Calculated properties

Calculations on Se_As (next to 4 In) in In3AlP2As2 (space group P3m1) (1 in every 8 substituted) with r2SCAN meta-GGA (remark: doubtful) yield a substitution energy of 0.30 eV.